Simulation summary

rev-vdW-DF2 run on Se on S's site in free-standing monolayer 2H-MoS2 (remark: not checked against measurements) finished: formation energy in the 0 charge state from solid Se and α-S = 0.41 eV